Calculated properties

When C7H4NiO2S7 (space group C2/c, monoclinic) (at 4 GPa) is calculated with r²SCAN, the conduction-band effective mass is 2.25 m₀.
In experiments on Li3N (P6/mmm), the band gap is 2.2 eV (300 K). We ran HSE06 on α-lithium nitride and found that its theoretical electronic band gap is 2.06 eV.
We ran optPBE-vdW on magnesium ruthenium cobalt carbide (MgRuCo2C) (space group P4/mmm, tetragonal) (remark: doubtful: it includes the strain energy of another functional's geometry) and found that its formation energy per atom is -0.04 eV atom⁻¹.
We ran PBEsol on cesium yttrium sulfide (CsYS2) (space group R-3m, rhombohedral) and found that its m_h* (harmonic average over directions) is 0.550 m₀.
We ran EAM (force field) on the Pt-Cu compound PtCu6 (space group R-3, rhombohedral) and found that its c44 is 49.73 GPa, its Poisson's ratio ν_H in the Hill approximation is 0.324, its longitudinal wave speed c_L in a polycrystal is 4.355 km/s, its speed of sound (shear waves, polycrystal) is 2.220 km/s and its Debye temperature from elastic constants is 326.6 K.
When barium uranium manganese sulfide (Ba2UMnS6) (space group Fm-3m, cubic) (uniaxially strained by +1% along [110]) is calculated with TASK, the maximum local spin moment is 4.199 μ_B.
When Mo3TiSe4Te4 (space group Pm, monoclinic) is calculated with rev-vdW-DF2, the theoretical electronic band gap is 0.00 eV.
We ran HSE06 on Te (space group Pm-3m) (at 1.5 GPa) and found that its D(E) averaged from about 0.2 eV below to about 0.2 eV above E_F is 0.453 states/eV per atom and its average Fermi velocity is 18.97 10⁵ m/s.